PBEsol gives the hexagonal FeTe (112̄0) surface (film thickness 8.0 Å) a surface energy of 0.94 J/m².
PBEsol predicts that the rhombohedral C₂GaV (112̄0) surface (space group #160) (film thickness 8.2 Å) has a surface energy of 2.00 J/m².
PET-OMat-S (machine-learned potential) gives the FeB-type HfSi (010) surface (film thickness 5.6 Å) a surface energy of 1.78 J/m².
PBE predicts that the (11-20) surface of NbZrN2 (space group P-6m2) (9.1 Å film) (remark: doubtful: it includes the strain energy of another functional's geometry) has a surface energy of 2.48 J/m².
PBEsol predicts that the trigonal C₄MoSi₃ (112̄0) surface (space group #156) (film thickness 7.7 Å) has a surface energy of 2.51 J/m².
rigid-ion Morse (force field) gives the monoclinic MgO₃Si (100) surface (space group #12) (film thickness 6.2 Å) a surface energy of 0.86 J/m².
PBE gives the (110) surface of zinc-blende HgSe (space group F-43m) (11.1 Å film) a surface energy of 0.14 J/m².
r²SCAN gives the trigonal As₃GaIn₂ (112̄0) surface (space group #156) (film thickness 6.3 Å) (remark: doubtful: it includes the strain energy of another functional's geometry) a surface energy of 0.61 J/m².
LDA predicts that the scheelite GeHfO₄ (001) surface (film thickness 5.2 Å) (remark: doubtful: it includes the strain energy of another functional's geometry) has a surface energy of 1.50 J/m².
PBE+rVV10L gives the half-Heusler GePtTi (110) surface (space group #216) (film thickness 10.6 Å) (remark: doubtful: it includes the strain energy of another functional's geometry) a surface energy of 2.15 J/m².
r²SCAN gives the (11-20) surface of CoFe (space group R-3m) (8.9 Å film) (remark: doubtful: it includes the strain energy of another functional's geometry) a surface energy of 2.58 J/m².
r²SCAN gives the monoclinic MnPd₄Zn (010) surface (space group #11) (film thickness 6.2 Å) (remark: not the ground state; doubtful: it includes the strain energy of another functional's geometry) a surface energy of 1.58 J/m².
optB86b-vdW predicts that the orthorhombic GeSiTi (110) surface (space group #22) (film thickness 8.4 Å) (remark: doubtful: it includes the strain energy of another functional's geometry) has a surface energy of 2.14 J/m².
CHGNet 0.3.0 (machine-learned potential) predicts that the trigonal As₂SrZn₂ (112̄0) surface (space group #164) (film thickness 4.3 Å) has a surface energy of 0.31 J/m².
PBEsol gives the (010) surface of Al5InN6 (space group C2/m) (4.4 Å film) a surface energy of 3.65 J/m².
PBEsol+D3(BJ) predicts that the (11-20) surface of SnSi3C4 (space group P3m1) (8.0 Å film) (remark: doubtful: it includes the strain energy of another functional's geometry) has a surface energy of 2.61 J/m².